1. rhombohedral Br8Ge3Mn (No. 166): r2SCAN+U+rVV10 shifted to the HSE06 gap index of refraction at 589 nm for light polarized perpendicular to the c-axis 2.49, c-axis refractive index at 589 nm 2.36